First-principles data

Q: What does GGA-PBEsol give for an As_O center in rhombohedral bismuth ferrite (1 out of 18)?
A: The substitution energy E_sub is 4.28 eV.

Task: estimate the EAM (force field) result for CuAuZr (space group P-6m2) (remark: without LO-TO splitting).
Answer: highest phonon wavenumber at q = 0 (without LO–TO splitting) 167 1/cm

Q: What does EV93 give for the (11-20) surface of NaNiO6I (space group P312) (7.4 Å film)?
A: The largest single-site spin moment (m_max) is 0.835 Bohr magnetons.

Q: What does r²SCAN give for a P_In^{×} center (site 4 of 4) in Al3In4P4As3 (space group P1) (28-atom supercell, elemental reference states)?
A: The formation energy is 2.67 eV.